First-principles data

According to r2SCAN meta-GGA, MoGdO4F (No. 14) (at 300 K) has a median free path (heat carriers) of 23 nm, a median speed (heat carriers) of 2.4 km/s and a median lifetime (heat carriers) of 7.7 ps.
According to r2SCAN+rVV10, CuCa2O2Br2 (No. 139) (at 300 K) has a median free path (heat carriers) of 9.1 nm, a median speed (heat carriers) of 2.6 km/s and a median lifetime (heat carriers) of 3.4 ps.
According to r2SCAN+rVV10, RhSiTe3 (R-3) (at 600 K) has a median free path (heat carriers) of 71 nm, a median speed (heat carriers) of 2.4 km/s and a median lifetime (heat carriers) of 27 ps.
At the r2SCAN meta-GGA level, Ba2HfO4 (I4/mmm) (at 600 K) shows a median free path (heat carriers) of 9.3 nm, a median speed (heat carriers) of 2.7 km/s and a median lifetime (heat carriers) of 3.1 ps.
At the r2SCAN meta-GGA level, BaCaPb (Pnma) (at 300 K) shows a median free path (heat carriers) of 28 nm, a median speed (heat carriers) of 1.3 km/s and a median lifetime (heat carriers) of 22 ps.
According to r2SCAN meta-GGA, NbGaCa2O6 (No. 14) (at 300 K) has a median free path (heat carriers) of 24 nm, a median speed (heat carriers) of 3.8 km/s and a median lifetime (heat carriers) of 6.1 ps.
At the r2SCAN meta-GGA level, Ba3Cu2O4F2 (I4/mmm) (at 300 K) shows a median free path (heat carriers) of 7.3 nm, a median speed (heat carriers) of 2.5 km/s and a median lifetime (heat carriers) of 4.2 ps.
According to r2SCAN meta-GGA, CaAu2F8 (P4/mcc) (at 300 K) has a median free path (heat carriers) of 15 nm, a median speed (heat carriers) of 1.6 km/s and a median lifetime (heat carriers) of 10 ps.
At the r2SCAN meta-GGA level, Na4Li5(BO3)3 (C2/c) (at 300 K) shows a median free path (heat carriers) of 7.6 nm, a median speed (heat carriers) of 3.2 km/s and a median lifetime (heat carriers) of 2.3 ps.
According to r2SCAN+rVV10, InRb3S3 (No. 12) (at 300 K) has a median free path (heat carriers) of 16 nm, a median speed (heat carriers) of 1.7 km/s and a median lifetime (heat carriers) of 8.4 ps.
At the r2SCAN meta-GGA level, Al3MnZn2S8 (No. 166) (at 600 K) shows a median free path (heat carriers) of 34 nm, a median speed (heat carriers) of 3.7 km/s and a median lifetime (heat carriers) of 8.6 ps.
At the r2SCAN meta-GGA level, MgZn2As2O8 (No. 14) (at 300 K) shows a median free path (heat carriers) of 15 nm, a median speed (heat carriers) of 2.4 km/s and a median lifetime (heat carriers) of 5.3 ps.
At the r2SCAN meta-GGA level, Ca2InVO6 (P21/c) (at 300 K) shows a median free path (heat carriers) of 21 nm, a median speed (heat carriers) of 3.5 km/s and a median lifetime (heat carriers) of 4.3 ps.
According to r2SCAN+rVV10, tetradymite-type Bi2Te2Se (No. 166) (at 600 K) has a median free path (heat carriers) of 20 nm, a median speed (heat carriers) of 1.4 km/s and a median lifetime (heat carriers) of 14 ps.
According to r2SCAN meta-GGA, Ni2SeS (No. 35) (at 300 K) has a median free path (heat carriers) of 34 nm, a median speed (heat carriers) of 1.9 km/s and a median lifetime (heat carriers) of 16 ps.
At the r2SCAN meta-GGA level, CdGeN2 (No. 122) (at 600 K) shows a median free path (heat carriers) of 160 nm, a median speed (heat carriers) of 3.3 km/s and a median lifetime (heat carriers) of 35 ps.